DFT results

1. LiFeN (space group P6₃mc), -1.5% uniaxial strain parallel to [0001]: MACE-MPA-0 (machine-learned potential) (remark: doubtful: it relaxed to a cell whose proportions differ from the given one's by over 8%) strain energy per atom 0.745 meV/atom, σ (uniaxial, tension positive) -1.499 GPa
2. CuAlAsBr (space group I212121), -1.6% biaxial strain in the (001) plane: GGA-PBE strain energy per atom 3.364 meV/atom, average of the two in-plane principal stresses (tension taken as positive) -1.278 GPa
3. 3R-AgAlO₂, -3.6% uniaxial strain parallel to [0001]: GGA-PBEsol (remark: doubtful) strain energy per atom 22.61 meV/atom
4. MgZnO2 (space group Cm), +0.5% biaxial strain in the (010) plane: SevenNet-0 (machine-learned potential) strain energy per atom 0.335 meV/atom, average of the two in-plane principal stresses (tension taken as positive) 0.873 GPa
5. ZrTa₇C₈ (space group I4/mmm), biaxially strained by -1.2% in the (001) plane: MACE-MPA-0 (machine-learned potential) strain energy per atom 8.628 meV/atom, average of the two in-plane principal stresses (tension taken as positive) -10.40 GPa
6. Cd₃F₂Br₄ (space group I4/mmm), biaxially strained by +0.8% in the (001) plane: SevenNet-0 (machine-learned potential) strain energy per atom 0.675 meV/atom, average of the two in-plane principal stresses (tension taken as positive) 0.420 GPa
7. zincblende InP (space group F4̄3m), (001) biaxial strain, ε_∥ = +2%, ε_⊥ = 0: GGA-PBE strain energy per atom 8.346 meV/atom, average of the two in-plane principal stresses (tension taken as positive) 2.427 GPa
8. LaScTa₂O₈ (space group Cm), biaxially strained by -0.75% in the (001) plane: MACE-MPA-0+D3(BJ) (machine-learned potential) strain energy per atom 1.139 meV/atom, average of the two in-plane principal stresses (tension taken as positive) -1.817 GPa
9. ZrTiS₂Se₂, two-dimensional structure, +2% in-plane uniaxial strain perpendicular to the shortest lattice vector: GFN1-xTB (tight binding) strain energy per atom 2.071 meV/atom, uniaxial stress as force per unit width (positive for tension) 0.855 N/m
10. Pt₂CuAl₆ (space group I4/mmm), biaxially strained by +1.5% in the (001) plane: r2SCAN+SOC (remark: doubtful) strain energy per atom 4.131 meV/atom
11. MgAlSe₂I (space group P2/m), under +3.6% shear between [001] and [010]: TPSS strain energy per atom 1.177 meV/atom, shear stress 0.377 GPa
12. WMoO₆, two-dimensional structure, both in-plane lattice constants changed by -1.6%: PET-MAD-S 1.6 (machine-learned potential) strain energy per atom 7.866 meV/atom, avg. in-plane σ_2D (tension > 0) -4.607 N/m